First-principles data

With DFT-r2SCAN, we obtain for Ba2LuZrHO5 [Pmc21] a calculated bandgap of 3.52 eV. With DFT-HSE06, we obtain for TiAs2O5 [P-421m] a calculated bandgap of 4.50 eV. Calculations on BiAl40N39 (bismuth aluminum nitride) [Cm] with DFT-HSE06 yield a calculated bandgap of 3.32 eV. With HSEsol, we obtain for orthorhombic Bi2WO6 [Pca21] a calculated bandgap of 3.24 eV.